{"formula": "α-cristobalite SiO2(101) with a single-silanol density of 4.9 nm⁻²", "case": "band of the skeletal bend at O bonded to C and Hf (mixed with the skeletal bend at Hf bonded to two Cl and four O; one mode per cell) at the reacting site after the step O-HfCl3* + HCOOH → O-HfCl2(O2CH)* + HCl (earlier: HfCl4 binds at O-H and loses Cl as HCl), 1.6 nm² surface cell", "xc": "r2SCAN+rVV10", "remark": "not checked against measurements; the product may have lower forms", "infrared intensity (per cell, field normal to the surface) [km/mol]": 0.9}